Simulation summary

C₄H₆O₂Se₂ (space group No. 2) was studied in rVV10, where its energy of formation equals -0.36 eV per atom.
Within rVV10, C₁₂H₄Br₄O₂ (space group No. 14) (at 4 GPa) (remark: without LO-TO splitting) is found to have a top optical phonon of 3149 cm⁻¹.
Within PET-OMat-S (machine-learned potential), Cu2InAlSe4 (space group Aem2) is found to have an energy of formation of -0.50 eV per atom.
BaBiFSe₂ (space group No. 129) (+1.5% uniaxial strain along [110]) was studied in AM05 (remark: doubtful), where its hole mass (harmonic mean over directions) equals 1.918 m_e.
Within HSE06+D3, SnGeSSe3 (space group P21/m) (+1.5% biaxial strain in the (100) plane) is found to have a volume of 24.7 Å³ per atom.
Within r2SCAN+rVV10, Br₆MnSr₂ (space group No. 148) (on the lattice of Ca2MnBr6) is found to have a net moment of 0.56 μB per atom.
Within PET-OMat-S (machine-learned potential), Cr₂FeGaN (space group No. 123) is found to have a volume of 11.0 Å³ per atom.
Within rVV10, C10H10Cl2CdN6O2 (space group P-1) (+1.2% biaxial strain in the (001) plane) (remark: doubtful) is found to have a mean electron mass of 3.78 electron masses.
Al₂RuSr (space group No. 63) was studied in HSE06 hybrid DFT, where its volume equals 22.1 Å³ per atom.
FePPdPt₄ (space group No. 123) was studied in r2SCAN meta-GGA, where its net moment equals 0.00 μB per atom.
Within DD-PBE0, AlIn₃N₅Y (space group No. 44) (on the lattice of ScIn3AlN5) is found to have a theoretical smallest direct gap of 1.588 eV.
Experimentally, unstrained Cu2Se4SnZn (I-4) has a band gap of 1.0 eV (direct). kesterite Cu₂Se₄SnZn (space group No. 82) (-1% uniaxial strain along [100]) was studied in HSE06 hybrid DFT, where its theoretical band gap equals 0.80 eV.
Within HSE06 hybrid DFT, Bi₂S₄Sc (space group No. 166) (on the lattice of ScBi2Se4) is found to have a theoretical band gap of 0.00 eV.
BTe3O3F15 (space group P63/m) (+1.5% biaxial strain in the (0001) plane) was studied in HSE06+D3, where its strain normal to the (0001) plane equals -0.071 %.
Within r2SCAN meta-GGA, Hf4ZrN4 (space group I4/m) is found to have a density of states within about 0.2 eV of the Fermi level of 0.408 states/eV per atom.
Co₆Pd (space group No. 12) was studied in DFT (PBEsol), where its net moment equals 1.46 μB per atom.
Within rVV10, C₈H₇BrS₂ (space group No. 2) is found to have a theoretical band gap of 1.15 eV.
Within r2SCAN meta-GGA, BeSe₃Te₂Zn₄ (space group No. 44) is found to have a theoretical band gap of 1.74 eV.
Within HSE06 hybrid DFT, BaCa₂OSb₂Sr (space group No. 107) is found to have a theoretical smallest direct gap of 1.263 eV and a hole mass (harmonic mean over directions) of 0.262 m_e.
Within BLYP, Ni₇Pt (space group No. 187) (+1.5% uniaxial strain along [11-20]) is found to have a theoretical band gap of 0.00 eV.
Within DFT (PBEsol), Ge₄NiPd₃ (space group No. 6) is found to have a density of states within about 0.2 eV of the Fermi level of 0.313 states/eV per atom.
Within DSH, CdPb₂Se₄Zn (space group No. 6) is found to have a theoretical smallest direct gap of 2.711 eV.
In experiments on unstrained AgInSe2 (chalcopyrite, I-42d), the band gap is 1.2 eV (direct). AgInSe₂ (space group No. 84) (+1% uniaxial strain along [100]) was studied in DD-r2SCANH, where its theoretical band gap equals 4.00 eV.
Within DFT-LDA, BiCoTa₃ (space group No. 11) (on the lattice of Zr3CoBi) is found to have a theoretical band gap of 0.00 eV.
CuPd₆ (space group No. 12) was studied in DFT (PBEsol), where its density of states within about 0.2 eV of the Fermi level equals 1.621 states/eV per atom.
Within r2SCAN meta-GGA, Ag₃Se₄Zr (space group No. 42) is found to have a density of states within about 0.4 eV of the Fermi level of 0.630 states/eV per atom.
La₂NaSe₄Tl (space group No. 10) was studied in HSE06 hybrid DFT, where its theoretical band gap equals 2.08 eV.
Fr5BrClI3 (space group P-1) (P1 order with 42% unlike pairs) was studied in r2SCAN meta-GGA, where its mean electron mass equals 0.34 electron masses.
Within HSE06 hybrid DFT, Ba2Si3O8 (space group C2/m) is found to have a theoretical smallest direct gap of 5.223 eV.
LaRu2FeO6 (space group R3) (-1.2% biaxial strain in the (0001) plane) was studied in r2SCAN meta-GGA, where its net moment equals 0.70 μB per atom.
RbKH2S2O6 (space group P1) was studied in DFT (PBEsol), where its mean electron mass equals 1.38 electron masses.
C₅MoTa₃V (space group No. 8) was studied in r2SCAN meta-GGA, where its energy of formation equals -0.53 eV per atom.